wurtzite aluminum nitride (P63mc), Ca–Ca defect pair (Ca_Al–Ca_Al), charge 0, spin 1, about C1 symmetry, nucleus: Al with 4 N at 1.85 to 1.90 Å, 3.45 Å from the atom with the most spin
functional: DD-PBE0 on HSE06 geometries
quadrupole coupling constant CQ(²⁷Al): 6.36 MHz
spin density integrated over the atom's Voronoi cell: -0.007 electrons

theta-aluminum oxide, Hf–N defect pair (Hf_Al–N_O), charge -1, spin 1/2, on the Al site with 6 O at a mean 1.93 Å and the O site with 4 Al at a mean 1.93 Å, about Cs symmetry, nucleus: Al with 4 O at 1.75 to 1.80 Å, 2.98 Å from the atom with the most spin, mean of 2 alike
functional: DD-PBE0 on HSE06 geometries
quadrupole coupling constant CQ(²⁷Al): -5.60 MHz
spin density integrated over the atom's Voronoi cell: 0.117 electrons